Computed values

1. TiO(SO4) (Pnma): HSEsol computed smallest direct gap 3.78 eV, crystal density 2.83 g/cm^3, energy above the convex hull of competing phases -38 meV per atom; vs experiment: TiO(SO4) (phase not stated): density 2.96 g/cm³
2. GeSnTe₃ (#14): DFT-HSE06 computed smallest direct gap 0.89 eV, computed electronic band gap E_g with SOC included 0.85 eV
3. GdLiS₂ (#166): DFT-HSE06 computed smallest direct gap 3.55 eV, computed electronic band gap E_g with SOC included 2.45 eV
4. Ag₅O₄Si (#58): HSEsol computed smallest direct gap 1.82 eV, computed electronic band gap E_g with SOC included 1.59 eV, crystal density 7.60 g/cm^3, energy above the convex hull of competing phases 14 meV per atom
5. zinc-blende cobalt monoxide: DFT-HSE06 computed smallest direct gap 2.51 eV
6. ordered Sc₀.₂₅Al₀.₇₅N (#8): DFT-HSE06 computed smallest direct gap 5.09 eV
7. NS₃Tb₃ (#62): DFT-HSE06 (remark: 4f levels left out) computed smallest direct gap 2.16 eV
8. ZnAlSbTe (P3m1): DFT-HSE06 computed smallest direct gap 1.51 eV, computed electronic band gap E_g with SOC included 1.30 eV